## AlB2-type ScB2 (P6/mmm, hexagonal), boron 1s core state, reference: ZrB2, in space group 191
DFT-r2SCAN results
E_B referred to the Fermi level: 186.56 eV
core-level ΔE_b: -1.34 eV
core-level shift excluding final-state screening: -1.24 eV
final-state contribution to the core-level shift: -0.11 eV

## L12 Fe3Ga (Pm-3m), Ga 2p core level, reference: gallium, in space group 64
DFT-r2SCAN results
E_B referred to the Fermi level: 1116.05 eV
core-level ΔE_b: -0.35 eV
core-level shift excluding final-state screening: -0.38 eV
final-state contribution to the core-level shift: 0.03 eV

## orthorhombic Y-Pd compound YPd (Cmcm, orthorhombic), yttrium 3d core state, reference: yttrium, in space group 194
DFT-r2SCAN results
E_B referred to the Fermi level: 156.17 eV
core-level ΔE_b: 0.37 eV
core-level shift excluding final-state screening: 0.08 eV
final-state contribution to the core-level shift: 0.29 eV

## cubic niobium nickel silicide Nb3Ni2Si (Fd-3m, cubic), silicon 2p core state, reference: silicon, in space group 227
DFT-r2SCAN results
E_B referred to the Fermi level: 98.85 eV
core-level ΔE_b: 0.06 eV
core-level shift excluding final-state screening: 0.15 eV
final-state contribution to the core-level shift: -0.09 eV

## orthorhombic scandium germanide ScGe (Cmcm, orthorhombic), germanium 3d5/2 core state
DFT-HSE06 results
E_B referred to the Fermi level: 28.51 eV

## alpha-Rh2As, rhodium 3d core state, reference: rhodium, in space group 225
DFT-r2SCAN results
E_B referred to the Fermi level: 306.86 eV
core-level ΔE_b: -0.34 eV
core-level shift excluding final-state screening: -0.63 eV
final-state contribution to the core-level shift: 0.29 eV

## hexagonal tantalum nitride Ta5N6 (P63/mcm, hexagonal), nitrogen 1s core state, reference: TiN, in space group 225
DFT-r2SCAN results
E_B referred to the Fermi level: 397.76 eV
core-level ΔE_b: 0.59 eV
core-level shift excluding final-state screening: 0.51 eV
final-state contribution to the core-level shift: 0.08 eV

## D0c AlPt3, aluminum 2p core state, reference: aluminium, in space group 225
DFT-r2SCAN results
E_B referred to the Fermi level: 73.00 eV
core-level ΔE_b: 0.30 eV
core-level shift excluding final-state screening: -0.28 eV
final-state contribution to the core-level shift: 0.58 eV